{"compound": "ordered LuSc0.5In0.5N2", "space_group": "#123", "method": "mBJ", "computed E_gap [eV]": 1.12}
{"compound": "ZrNbSb", "space_group": "I4/mmm", "system": "+1% biaxial strain in the (100) plane", "method": "DFT-r2SCAN", "computed E_gap [eV]": 0.00}
{"compound": "Cu3NCl2I", "space_group": "Pm", "method": "DFT-HSE06", "computed E_gap [eV]": 0.00}
{"compound": "CaGe3S4", "space_group": "#6", "system": "under biaxial strain of +1.2% in the (010) plane", "method": "GW (G0W0 from r2SCAN)", "computed E_gap [eV]": 1.13}
{"compound": "FrRbLuInI6", "space_group": "F-43m", "method": "DFT-PBEsol", "computed E_gap [eV]": 2.23}
{"compound": "RbBe4As3", "space_group": "#123", "method": "GW (G0W0 from HSE06)", "computed E_gap [eV]": 1.33}
{"compound": "ordered KMg0.5Cd0.5P", "space_group": "#115", "system": "lattice parameters set to K2MgCdAs2 values", "method": "WC", "computed E_gap [eV]": 0.79}
{"compound": "MgV2O6", "space_group": "#12", "method": "evGW0@r2SCAN", "remark": "doubtful: a label or description may not fit the structure that was computed", "computed E_gap [eV]": 5.37}
{"compound": "Ba2MgSeO6", "space_group": "#225", "method": "r2SCAN+D4", "computed E_gap [eV]": 1.57}
{"compound": "LuAl2Si2", "space_group": "#164", "system": "under biaxial strain of -1.6% in the (0001) plane", "method": "DFT-HSE06", "computed E_gap [eV]": 0.00}
{"compound": "Co3CuAl2", "space_group": "#99", "system": "(001) in-plane biaxial strain of +3%, no out-of-plane cell relaxation", "method": "DFT-HSE06", "computed E_gap [eV]": 0.00}
{"compound": "NbVAu2", "space_group": "#123", "system": "under biaxial strain of -0.75% in the (110) plane", "method": "HSE03", "computed E_gap [eV]": 0.00}
{"compound": "orthorhombic GeS", "space_group": "Pnma", "system": "+1.6% uniaxial strain along [001], other dimensions held", "measured": "unstrained GeS (Pnma): band gap 1.77 eV (298 K)", "method": "rVV10", "computed E_gap [eV]": 1.36}
{"compound": "TaPd3", "space_group": "R-3m", "method": "DFT-HSE06", "computed E_gap [eV]": 0.00}
{"compound": "ordered Ta0.5Nb0.5PtS3Se", "space_group": "#8", "system": "under biaxial strain of -1.5% in the (001) plane", "method": "DFT (LDA)", "computed E_gap [eV]": 0.00}
{"compound": "CrAs2", "space_group": "#12", "system": "under uniaxial strain of +3% in the [001] direction", "method": "HSEsol", "computed E_gap [eV]": 0.00}
{"compound": "Ta2Nb2Pt", "space_group": "#8", "system": "under uniaxial strain of +1.2% in the [010] direction", "method": "HISS", "computed E_gap [eV]": 0.00}
{"compound": "AuSn", "space_group": "P6/mmm", "measured": "AuSn (B8_1, P63/mmc): band gap 0 eV (a metal, no gap)", "method": "DFT (LDA)", "computed E_gap [eV]": 0.00}
{"compound": "ScY2P", "space_group": "#166", "method": "HISS+SOC", "computed E_gap [eV]": 0.00}
{"compound": "VPbO2", "space_group": "R-3m", "system": "+2% uniaxial strain along [1-100]", "method": "DFT-HSE06", "computed E_gap [eV]": 0.00}
{"compound": "MoAl2", "space_group": "#59", "measured": "MoAl2 (phase not stated): band gap 0 eV (metallic, no gap)", "method": "DFT-HSE06", "computed E_gap [eV]": 0.00}
{"compound": "ordered Mg1.5Cd0.5BeTe3", "space_group": "#8", "method": "HISS+SOC", "computed E_gap [eV]": 2.99}
{"compound": "CaZrO3", "space_group": "#148", "method": "DFT-HSE06", "computed E_gap [eV]": 6.56}
{"compound": "SrCaCu2Ga2", "space_group": "P-3m1", "method": "DFT-HSE06", "computed E_gap [eV]": 0.00}